DFT results

transition-state theory with Eckart tunneling on ωB97M-V//ωB97X-D3(BJ) gives the gas-phase abstraction W((CH3)3CN)2(N(CH3)2)2 + CH3 → W((CH3)3CN)2(CH3NCH2)(N(CH3)2) + CH4 (remark: not checked against measurements) a log₁₀ of the second-order rate constant (cm³ molecule⁻¹ s⁻¹) in the infinite-pressure limit at 100 °C of -17.8, a log₁₀ of the second-order rate constant (cm³ molecule⁻¹ s⁻¹) in the infinite-pressure limit at 200 °C of -17.0, a log₁₀ of the second-order rate constant (cm³ molecule⁻¹ s⁻¹) in the infinite-pressure limit at 300 °C of -16.4 and a log₁₀ of the second-order rate constant (cm³ molecule⁻¹ s⁻¹) in the infinite-pressure limit at 400 °C of -16.0.
transition-state theory with Eckart tunneling on ωB97M-V//ωB97X-D3(BJ) gives the gas-phase ligand exchange CrO2Cl2 + SiH(CH3)3 → CrH(O)2Cl + SiCl(CH3)3 (remark: not checked against measurements) a log₁₀ of the second-order rate constant (cm³ molecule⁻¹ s⁻¹) in the infinite-pressure limit at 100 °C of -24.6, a log₁₀ of the second-order rate constant (cm³ molecule⁻¹ s⁻¹) in the infinite-pressure limit at 200 °C of -22.6, a log₁₀ of the second-order rate constant (cm³ molecule⁻¹ s⁻¹) in the infinite-pressure limit at 300 °C of -21.2 and a log₁₀ of the second-order rate constant (cm³ molecule⁻¹ s⁻¹) in the infinite-pressure limit at 400 °C of -20.3.
transition-state theory with Eckart tunneling on r²SCAN-D4//ωB97X-D3(BJ) predicts that the homogeneous gas-phase protolytic reaction between Al(CH3)2(NH2) and NH3 producing Al(CH3)(NH2)2 and CH4 (remark: the same calculation in ωB97M-V missed its lab check on rates) has a log₁₀ of the second-order rate constant (cm³ molecule⁻¹ s⁻¹) in the infinite-pressure limit at 100 °C of -15.6, a log₁₀ of the second-order rate constant (cm³ molecule⁻¹ s⁻¹) in the infinite-pressure limit at 200 °C of -15.0, a log₁₀ of the second-order rate constant (cm³ molecule⁻¹ s⁻¹) in the infinite-pressure limit at 300 °C of -14.6 and a log₁₀ of the second-order rate constant (cm³ molecule⁻¹ s⁻¹) in the infinite-pressure limit at 400 °C of -14.2.
transition-state theory with Eckart tunneling on PW6B95-D3(BJ)//ωB97X-D3(BJ) gives the gas-phase abstraction Co(Me-amd)2 + CH3 → Co(CH3NC(CH2)NCH3)(Me-amd) + CH4 (Me-amd: N,N'-dimethylacetamidinate) (remark: not checked against measurements) a log₁₀ of the second-order rate constant (cm³ molecule⁻¹ s⁻¹) in the infinite-pressure limit at 100 °C of -17.0, a log₁₀ of the second-order rate constant (cm³ molecule⁻¹ s⁻¹) in the infinite-pressure limit at 200 °C of -16.3, a log₁₀ of the second-order rate constant (cm³ molecule⁻¹ s⁻¹) in the infinite-pressure limit at 300 °C of -15.7 and a log₁₀ of the second-order rate constant (cm³ molecule⁻¹ s⁻¹) in the infinite-pressure limit at 400 °C of -15.2.
transition-state theory with Eckart tunneling on r²SCAN-D4//ωB97X-D3(BJ) predicts that the homogeneous gas-phase protolytic reaction between SiH3N(CH3)2 and PH3 producing PH2SiH3 and HN(CH3)2 (remark: the same calculation in ωB97M-V missed its lab check on rates) has a log₁₀ of the second-order rate constant (cm³ molecule⁻¹ s⁻¹) in the infinite-pressure limit at 100 °C of -30.8, a log₁₀ of the second-order rate constant (cm³ molecule⁻¹ s⁻¹) in the infinite-pressure limit at 200 °C of -27.1, a log₁₀ of the second-order rate constant (cm³ molecule⁻¹ s⁻¹) in the infinite-pressure limit at 300 °C of -24.8 and a log₁₀ of the second-order rate constant (cm³ molecule⁻¹ s⁻¹) in the infinite-pressure limit at 400 °C of -23.1.
transition-state theory with Eckart tunneling on PW6B95-D3(BJ)//ωB97X-D3(BJ) gives the homogeneous gas-phase protolytic reaction between Al(CH3)2(OH) and H2O producing Al(CH3)(OH)2 and CH4 (remark: the same calculation in ωB97M-V missed its lab check on rates; overstated, as the saddle lies below the reactants) a log₁₀ of the second-order rate constant (cm³ molecule⁻¹ s⁻¹) in the infinite-pressure limit at 100 °C of -13.2, a log₁₀ of the second-order rate constant (cm³ molecule⁻¹ s⁻¹) in the infinite-pressure limit at 200 °C of -13.2, a log₁₀ of the second-order rate constant (cm³ molecule⁻¹ s⁻¹) in the infinite-pressure limit at 300 °C of -13.2 and a log₁₀ of the second-order rate constant (cm³ molecule⁻¹ s⁻¹) in the infinite-pressure limit at 400 °C of -13.2.
transition-state theory with Eckart tunneling on PW6B95-D3(BJ)//ωB97X-D3(BJ) gives the gas-phase protolysis TaH3Cp2 + HBr → TaH2Cp2Br + H2 (remark: the same calculation in ωB97M-V missed its lab check on rates) a log₁₀ of the second-order rate constant (cm³ molecule⁻¹ s⁻¹) in the infinite-pressure limit at 100 °C of -18.5, a log₁₀ of the second-order rate constant (cm³ molecule⁻¹ s⁻¹) in the infinite-pressure limit at 200 °C of -17.1, a log₁₀ of the second-order rate constant (cm³ molecule⁻¹ s⁻¹) in the infinite-pressure limit at 300 °C of -16.3 and a log₁₀ of the second-order rate constant (cm³ molecule⁻¹ s⁻¹) in the infinite-pressure limit at 400 °C of -15.6.
transition-state theory with Eckart tunneling on PBE0-D3(BJ)//ωB97X-D3(BJ) predicts that Co(tmeda)Cl2 + NH2 → Co(CH3N(CH2)CH2CH2N(CH3)CH3)Cl2 + NH3 in the gas phase (tmeda: tetramethylethylenediamine) (remark: not checked against measurements) has a log₁₀ of the second-order rate constant (cm³ molecule⁻¹ s⁻¹) in the infinite-pressure limit at 100 °C of -22.1, a log₁₀ of the second-order rate constant (cm³ molecule⁻¹ s⁻¹) in the infinite-pressure limit at 200 °C of -21.0, a log₁₀ of the second-order rate constant (cm³ molecule⁻¹ s⁻¹) in the infinite-pressure limit at 300 °C of -20.0 and a log₁₀ of the second-order rate constant (cm³ molecule⁻¹ s⁻¹) in the infinite-pressure limit at 400 °C of -19.3.
transition-state theory with Eckart tunneling on PBE0-D3(BJ)//ωB97X-D3(BJ) gives the protolytic ligand substitution of RuCl4(g) with (CH3)3CNH2(g) that produces Ru((CH3)3CNH)Cl3(g) and releases HCl(g) (remark: the same calculation in ωB97M-V missed its lab check on rates; a ground state's spin is unsure) a log₁₀ of the second-order rate constant (cm³ molecule⁻¹ s⁻¹) in the infinite-pressure limit at 100 °C of -18.6, a log₁₀ of the second-order rate constant (cm³ molecule⁻¹ s⁻¹) in the infinite-pressure limit at 200 °C of -17.8, a log₁₀ of the second-order rate constant (cm³ molecule⁻¹ s⁻¹) in the infinite-pressure limit at 300 °C of -17.3 and a log₁₀ of the second-order rate constant (cm³ molecule⁻¹ s⁻¹) in the infinite-pressure limit at 400 °C of -16.9.
transition-state theory with Eckart tunneling on ωB97M-V//ωB97X-D3(BJ) gives the gas-phase protolysis Pt(CH3)(cod)Cl + HCl → Pt(cod)Cl2 + CH4 (cod: 1,5-cyclooctadiene) (remark: this method missed its lab check on rates) a log₁₀ of the second-order rate constant (cm³ molecule⁻¹ s⁻¹) in the infinite-pressure limit at 100 °C of -25.9, a log₁₀ of the second-order rate constant (cm³ molecule⁻¹ s⁻¹) in the infinite-pressure limit at 200 °C of -23.4, a log₁₀ of the second-order rate constant (cm³ molecule⁻¹ s⁻¹) in the infinite-pressure limit at 300 °C of -21.7 and a log₁₀ of the second-order rate constant (cm³ molecule⁻¹ s⁻¹) in the infinite-pressure limit at 400 °C of -20.5.
transition-state theory with Eckart tunneling on r²SCAN-D4//ωB97X-D3(BJ) predicts that the homogeneous gas-phase protolytic reaction between WOFI3 and HI producing WOI4 and HF (remark: the same calculation in ωB97M-V missed its lab check on rates) has a log₁₀ of the second-order rate constant (cm³ molecule⁻¹ s⁻¹) in the infinite-pressure limit at 100 °C of -21.2, a log₁₀ of the second-order rate constant (cm³ molecule⁻¹ s⁻¹) in the infinite-pressure limit at 200 °C of -19.8, a log₁₀ of the second-order rate constant (cm³ molecule⁻¹ s⁻¹) in the infinite-pressure limit at 300 °C of -18.8 and a log₁₀ of the second-order rate constant (cm³ molecule⁻¹ s⁻¹) in the infinite-pressure limit at 400 °C of -18.1.
transition-state theory with Eckart tunneling on PBE0-D3(BJ)//ωB97X-D3(BJ) predicts that the homogeneous gas-phase protolytic reaction between BCl3 and (CH3)3CNH2 producing BCl2NHC(CH3)3 and HCl (remark: the same calculation in ωB97M-V missed its lab check on rates) has a log₁₀ of the second-order rate constant (cm³ molecule⁻¹ s⁻¹) in the infinite-pressure limit at 100 °C of -14.2, a log₁₀ of the second-order rate constant (cm³ molecule⁻¹ s⁻¹) in the infinite-pressure limit at 200 °C of -14.3, a log₁₀ of the second-order rate constant (cm³ molecule⁻¹ s⁻¹) in the infinite-pressure limit at 300 °C of -14.4 and a log₁₀ of the second-order rate constant (cm³ molecule⁻¹ s⁻¹) in the infinite-pressure limit at 400 °C of -14.4.
transition-state theory with Eckart tunneling on r²SCAN-D4//ωB97X-D3(BJ) gives the homogeneous gas-phase protolytic reaction between W(OH)2Cl3 and H2O producing W(OH)3Cl2 and HCl (remark: the same calculation in ωB97M-V missed its lab check on rates; strong spin-orbit coupling is left out) a log₁₀ of the second-order rate constant (cm³ molecule⁻¹ s⁻¹) in the infinite-pressure limit at 100 °C of -13.9, a log₁₀ of the second-order rate constant (cm³ molecule⁻¹ s⁻¹) in the infinite-pressure limit at 200 °C of -13.9, a log₁₀ of the second-order rate constant (cm³ molecule⁻¹ s⁻¹) in the infinite-pressure limit at 300 °C of -13.8 and a log₁₀ of the second-order rate constant (cm³ molecule⁻¹ s⁻¹) in the infinite-pressure limit at 400 °C of -13.8.
transition-state theory with Eckart tunneling on PW6B95-D3(BJ)//ωB97X-D3(BJ) gives the oxidative addition RhCl3(g) + N2H4(g) → Rh(NH2)2Cl3(g) (remark: the same calculation in ωB97M-V missed its lab check on rates; a ground state's spin is unsure; spin-contaminated; may be far slower at low pressure; the pair may be trapped as a complex) a log₁₀ of the second-order rate constant (cm³ molecule⁻¹ s⁻¹) in the infinite-pressure limit at 100 °C of -15.3, a log₁₀ of the second-order rate constant (cm³ molecule⁻¹ s⁻¹) in the infinite-pressure limit at 200 °C of -15.1, a log₁₀ of the second-order rate constant (cm³ molecule⁻¹ s⁻¹) in the infinite-pressure limit at 300 °C of -14.9 and a log₁₀ of the second-order rate constant (cm³ molecule⁻¹ s⁻¹) in the infinite-pressure limit at 400 °C of -14.7.
transition-state theory with Eckart tunneling on ωB97M-V//ωB97X-D3(BJ) gives the reaction in which gaseous MoF5 and Al(N(CH3)2)3 swap ligands to produce gaseous Mo(N(CH3)2)F4 and Al(N(CH3)2)2F (remark: not checked against measurements; in ωB97M-V at 300 °C it's limited by collisions, so only an upper bound; a lower saddle may exist; overstated, as the saddle lies below the reactants; the pair may be trapped as a complex) a log₁₀ of the second-order rate constant (cm³ molecule⁻¹ s⁻¹) in the infinite-pressure limit at 100 °C of -9.6, a log₁₀ of the second-order rate constant (cm³ molecule⁻¹ s⁻¹) in the infinite-pressure limit at 200 °C of -9.6, a log₁₀ of the second-order rate constant (cm³ molecule⁻¹ s⁻¹) in the infinite-pressure limit at 300 °C of -9.5 and a log₁₀ of the second-order rate constant (cm³ molecule⁻¹ s⁻¹) in the infinite-pressure limit at 400 °C of -9.5.
transition-state theory with Eckart tunneling on r²SCAN-D4//ωB97X-D3(BJ) gives the homogeneous gas-phase protolytic reaction between WOCl4 and CH3SH producing WO(CH3S)Cl3 and HCl (remark: the same calculation in ωB97M-V missed its lab check on rates) a log₁₀ of the second-order rate constant (cm³ molecule⁻¹ s⁻¹) in the infinite-pressure limit at 100 °C of -15.7, a log₁₀ of the second-order rate constant (cm³ molecule⁻¹ s⁻¹) in the infinite-pressure limit at 200 °C of -15.5, a log₁₀ of the second-order rate constant (cm³ molecule⁻¹ s⁻¹) in the infinite-pressure limit at 300 °C of -15.2 and a log₁₀ of the second-order rate constant (cm³ molecule⁻¹ s⁻¹) in the infinite-pressure limit at 400 °C of -15.0.